Calculated properties

- interstitial O near the interface of SiO2 on Si3N4, 2.9 Å into the amorphous Si3N4 from interface 1, bonded to 2 Si at charge +1, bonded to 2 Si at charge -2: hybrid DFT (HSE06) (remark: one site in one model; a metastable level; includes a wider rearrangement of the stack; not converged with the cell's size; this method missed its lab check) (0/-1) charge transition level above the VBM of amorphous Si3N4 3.17 eV, trap depth below the conduction band of amorphous Si3N4, 0/-1 transition 1.28 eV, (0/-1) charge transition level above the VBM of amorphous SiO2 5.58 eV, trap depth below the conduction band of amorphous SiO2, 0/-1 transition 1.89 eV, (-1/-2) charge transition level above the VBM of amorphous Si3N4 2.84 eV, trap depth below the conduction band of amorphous Si3N4, -1/-2 transition 1.60 eV